Simulation summary

Formula & Symmetry & Theory & Result \\
\hline
CsMgI3 (cesium magnesium triiodide) & P6_3/mmc & G₀W₀@r2SCAN (with r2SCAN's spin-orbit coupling added) & computed smallest direct gap from G0W0 with spin-orbit coupling 5.43 eV; smallest vertical gap minus band gap by single-shot GW including spin-orbit effects 0.12 eV \\
K2Be2TeS4 & Cccm & r2SCAN, of the electrons alone, at long wavelengths & optical birefringence 0.855; RI 2.360 \\
ScHf3B2N3 & P3m1 & DFT (r2SCAN) & magnetic moment 0.0 μ_B/atom \\
CuNbBr3Cl3 & R3 & hybrid DFT (HSE06) & computed band gap 1.5 eV \\